Task: estimate the r2SCAN meta-GGA result for a Zn atom (bonded to 4 O; 3.71 Å from the defect) at interstitial H (charge -1; as a hydroxyl; nearest metals Ga at 2.2 Å, Zn at 2.3 Å, Ga at 2.7 Å, Ga at 2.7 Å and In at 3.0 Å) in InGaZnO4 in the amorphous phase (remark: such values missed their lab check; a learned potential made the glass; metals trap two of the electrons, and in HSE06 such forms are almost never as stable as charge +1).
Answer: quadrupole coupling C_Q of ⁶⁷Zn -25.3 MHz and field-gradient asymmetry η 0.66

Task: estimate the r2SCAN meta-GGA result for InGaZnO4 (R3m) with Zr on 6.25% of the Zn sites (7.7×10²⁰ cm⁻³) (crystal with Ga and Zn in separate layers, periodic array of neutral dopants, at the undoped r2SCAN lattice, no spin-orbit coupling) (remark: not checked against measurements).
Answer: dopant scattering potential for electrons (rms matrix element times cell volume, between states 0.60 Å⁻¹ apart and 1.09 eV from the band edge) 11 eV Å³

Task: estimate the r2SCAN meta-GGA result for an O atom (bonded to 2 In and 1 Zn; 3.37 Å from the defect) at an O vacancy (charge 0; the missing O was bonded to 3 In; nearest metals In at 1.8 Å, In at 1.9 Å, In at 2.5 Å, In at 3.2 Å and Zn at 3.5 Å) in amorphous mixed oxide of indium, gallium and zinc in the atomic proportions 2:1:2 (remark: such values missed their lab check; a learned potential made the glass).
Answer: quadrupole coupling C_Q of ¹⁷O -3.15 MHz and field-gradient asymmetry η 0.29

Task: estimate the HISS + transition-state theory with r2SCAN prefactors result for the V_O-2H complex in a-InGaO with In:Ga = 2:1 (per-site values, averaged) (remark: a learned potential made the glass; not checked against measurements; in r2SCAN it would probably ionise first at most sites).
Answer: log10 of the lowest-barrier hop's rate per second (charge 0, H moves among the metals, at 100 °C) 0.1, log10 of the lowest-barrier hop's rate per second (charge 0, H moves among the metals, at 250 °C) 3.8 and log10 of the lowest-barrier hop's rate per second (charge 0, H moves among the metals, at 400 °C) 5.9

Q: What does HSE06 hybrid DFT give for an O-vacancy complex with 2 N in place of 2 neighboring O, near the interface between amorphous HfO2 and the amorphous InGaZn4O7 beneath it (a-InGaZn4O7 side of interface 1, d = 0.6 Å) (remark: one site in one model; a metastable level; a nearby site is lower; a lower state of another sort isn't counted; includes a wider rearrangement of the stack; an unsure charge correction; this method missed its lab check)?
A: The transition level above valence band of amorphous InGaZn4O7 (+4/+3) is 1.26 eV.

Task: estimate the GGA-PBEsol result for Gd-substituted wurtzite Al0.83Sc0.17N (12.5% cation-site substitution) (σ = 0, Al34Sc8Gd6N48 SQS (one configuration), homogeneous P reversal, wurtzite → h-BN-like → inverted wurtzite).
Answer: spontaneous polarization (half the charge switched along c) 110.4 μC/cm²

Q: What does transition-state theory on HSE06-D3(BJ)//r2SCAN+rVV10 give for the reaction [C7H5O2]* + MoCl5 → Cl* + [C7H5O2]MoCl4 at a full inhibitor layer of benzoic acid (bound by PhCOOH + NH2* → C7H5O2* + NH3; 4.3 per nm²), less one molecule per cell, on amorphous Si3N4 with 4.3 NH2 and 4.3 NH per nm² (1.16 nm² cell, gas at 10 Pa) (remark: not checked against measurements; its edge-sharing tetrahedra may be unusually reactive; its electronic state is in doubt; one patch of a glass that a learned potential made; the slab has a lower form; with estimated vibrations)?
A: The log10 of the net rate per site in s⁻¹, ignoring competing reactions (250 °C) is -17.2, the log10 of the net rate per site in s⁻¹, ignoring competing reactions (400 °C) is -13.8 and the log10 of the net rate per site in s⁻¹, ignoring competing reactions (550 °C) is -11.7.

Q: What does DLPNO-CCSD(T)/CBS//B3LYP-D4 plus ωB97M-V/SMD solvation give for OH⁻-mediated Si–N bond breaking in the Si(OH)3-N(SiH3)2 cluster model of silicon nitride in water (3 additional explicit H₂O, etchant at 1 mol L⁻¹, associative reaction path) (remark: this method missed its lab check)?
A: The Gibbs energy of the reactant complex relative to the separated reactants (25 °C) is -16.8 kJ/mol, the Gibbs energy of the first transition state relative to the separated reactants (Si-O forms and H transfer, 25 °C) is 50.5 kJ/mol, the Gibbs energy of the intermediate relative to the separated reactants (adduct, 25 °C) is 16.2 kJ/mol, the Gibbs energy of the second transition state relative to the separated reactants (Si-N breaks and H transfer, 25 °C) is 53.0 kJ/mol and the Gibbs energy of the product complex relative to the separated reactants (25 °C) is -35.0 kJ/mol.

Q: What does PBEsol + defect scattering theory give for a Pt(Al) center in cubic AlPt (P213) (remark: not checked against measurements; only the initial slope, as a whole at.% may add far less; may not be converged with the cell's size; spin-orbit coupling would change it)?
A: The residual resistivity in the dilute limit is 55.9 μΩ cm per at.%.

Task: estimate the RPBE//r2SCAN+rVV10 result for the reaction Si3H8(g) → Si2H5* + SiH3* (dissociative adsorption; Si2H5 goes to the Ge atom and SiH3 to the Si atom) at the two atoms of one dimer (bare Si and bare Ge) on otherwise H-covered Si(001)-2×1 (2.36 nm² cell) (remark: not checked against measurements).
Answer: adsorption energy before reaction (negative if bound) 0.20 eV and reaction energy (from the separated reactants to the product) -1.43 eV

Task: estimate the PW6B95-D3(BJ)//ωB97X-D3(BJ) result for the vapor-phase conversion of WF6 and SiH(CH3)3 into WHF5 and SiF(CH3)3 by exchange of ligands (remark: not checked against measurements).
Answer: reaction enthalpy at 298 K 17.2 kJ/mol

Task: estimate the scalar-relativistic MP2 result for the Co + Zn system (two neutral atoms in free space) (lowest-lying state found, classical elastic scattering, repulsive part of the interaction, vs. relative kinetic energy) (remark: not checked against measurements; less sure, as one determinant describes the pair poorly).
Answer: momentum-transfer cross section (at 100 eV) 3.46 Å² and momentum-transfer cross section (at 300 eV) 2.15 Å²

Q: What does HSE06 hybrid DFT give for a Li(In) center in indium monophosphide (defect charge of -2)?
A: The distance from Li to P (the 4 nearest P) is 2.45 Å and the stretching force constant between Li and P (the 4 nearest P) is 2.4 eV/Å².

Q: What does GGA-PBEsol give for pseudomorphic V/Pd(100) (remark: the same calculation in r2SCAN+rVV10 missed its lab check on wetting)?
A: The energy per atom to add monolayer 1 from the unstrained bulk metal (negative if it wets) is 0.38 eV, the energy per atom to add monolayer 2 from the unstrained bulk metal is -0.33 eV, the energy per atom to add monolayer 3 from the unstrained bulk metal is 0.19 eV, the change in surface energy from the first monolayer, against the bulk metal is 0.80 J/m² and the energy per atom to bury the first monolayer under the substrate's top layer is -1.45 eV.

Task: estimate the ωB97M-V//ωB97X-D3(BJ) result for the gas-phase dissociation Fe(CO)3(SMe2)⁺ → Fe(CO)3 + Me2S⁺ (remark: not checked against measurements; a ground state's spin is unsure).
Answer: dissociation energy at 0 K 3.48 eV

Q: What does optB88-vdW//rev-vdW-DF2 give for CH3CH2O* dissociation to CH3CHO* + H* at the (111) surface of rhodium (remark: the same calculation in rev-vdW-DF2 missed its lab check)?
A: The activation barrier from the adsorbed reactant is 0.66 eV.

Task: estimate the HSE06 hybrid DFT result for H(i)-C(O) in monoclinic hafnium(IV) oxide (oxygen site having 3 hafnium neighbours, mean distance 2.08 Å, excess of spin-up over spin-down worth 0 μB at charge +3 and 1 μB at charge +2, charge +2 relaxed to a metastable form) (remark: it has rearranged away from the named sites; one charge is never the lowest (negative U); the host also self-traps holes; such values missed their lab check).
Answer: emission width at 0 K (hole capture at charge +2) 0.52 eV

Task: estimate the r2SCAN on r2SCAN+rVV10 geometries result for a surface Mo atom (bonded to H and 10 Mo; level with the adsorbate-free surface's top heavy atom; one of 2 alike) beside reacted MeOH (split into CH3O (on Mo) and H (on Mo)) on clean (110) surface of molybdenum (surface coverage 0.89 nm⁻²) (remark: other products may be lower).
Answer: Bader charge of Mo (ground state) 0.09 e, Bader charge of Mo (with the core hole, counting its charge) -0.34 e and range of the initial-state Mo 3d5/2 shifts over the like atoms (highest less lowest) 0.08 eV

Q: What does r2SCAN+rVV10 give for pseudomorphic V on Ta(110) (1 monolayer)?
A: The work function is 3.59 eV, the shortest distance from the first layer to substrate Ta is 2.62 Å, the Bader charge per atom of the first layer is 0.12 e, the magnitude of the top layer's Hirshfeld spin moment per atom is 2.29 μB and the top layer's d-band centre relative to the Fermi level is 0.69 eV.

Q: What does optB88-vdW//rev-vdW-DF2 give for the reaction Ru(MeCp)* + H* → Ru* + MeCpH* on Ru(0001) (MeCpH: 1-methylcyclopentadiene) (remark: the same calculation in rev-vdW-DF2 missed its lab check; the path may rise further; only an estimate, as no saddle converged)?
A: The activation barrier from the separately adsorbed reactants is 1.43 eV.

Q: What does ωB97M-V/SMD//B3LYP-D4 give for the fourth intermediate in the aqueous cleavage of the Si-N bond of Si(NH2)3-N(SiH3)2 (a cluster model of silicon nitride) by acid hydrolysis with H3O⁺ (3 further explicit waters, etchant at 1 mol/L, associative path; at this point: adduct)?
A: The Si-N Wiberg bond order (bond to the leaving group) is 0.48, the intrinsic atomic orbital charge on the central Si is 1.72 e and the intrinsic atomic orbital charge on the leaving N is -1.13 e.

Q: What does optB88-vdW//rev-vdW-DF2 give for atomic B adsorbed on Al/Ir-terminated IrAl(110) (remark: the same calculation in rev-vdW-DF2 missed its lab check)?
A: The formation energy (against BH3(g) and H2(g)) is -0.83 eV.

Task: estimate the transition-state theory on r2SCAN+rVV10 result for the reaction [C3H7O]* + Ru(EtCp)2 → EtCp* + [C3H7O]Ru(EtCp) (Ru(EtCp)2 = bis(ethylcyclopentadienyl)ruthenium) at a full inhibitor layer of isopropanol (bound by iPrOH → C3H7O* + ½ H2; 5.0 per nm²), less one molecule per cell, on bare TiN(100) (1.78 nm² cell, gas at 10 Pa) (remark: not checked against measurements; from a constrained structure, not a true saddle; the final products' energy is unknown; with estimated vibrations).
Answer: log10 of the net rate per site in s⁻¹, ignoring competing reactions (150 °C) -59.8, log10 of the net rate per site in s⁻¹, ignoring competing reactions (250 °C) -48.6 and log10 of the net rate per site in s⁻¹, ignoring competing reactions (350 °C) -40.9

Q: What does HSE06 hybrid DFT give for an interfacial Si dangling bond with two Si and one O neighbours at SiO2 on Si0.75Ge0.25(001) coherently strained to Si (0.7 Å into the Si0.75Ge0.25 from interface 2, total charge -1, reaction: Si-H + H in a bond of the channel → bare Si + H2) (remark: one path at one site in one model; the bonds that change differ from those named; the products have a lower arrangement; this method missed its lab check)?
A: The reverse barrier is 0.19 eV and the reaction energy (final less initial state) is 0.86 eV.